At the DFT (r2SCAN) level, HgCu4 (I4/m) (-2% uniaxial strain along [110]) (remark: without LO-TO splitting) shows a highest Γ-point phonon frequency of 201 cm⁻¹.
According to DFT (LDA), CdSiF₆ (R3̄) (biaxially strained by +2% in the (101̄0) plane) has an E(ε) − E(0) of 2.242 meV/atom and an average in-plane stress (tensile positive) of 1.504 GPa.